First-principles data

Crystal; Symmetry; Case; Method; Average volume per atom [A^3/atom]
ordered MgSe0.2S0.8; #139; -; HSE06+D3; 17
Ag3CdAl2; P3m1; -; r2SCAN; 17
BeHfTe3; #36; -; HSE06+D3; 26
SrInGe4N7; P31c; no spin; r2SCAN; 13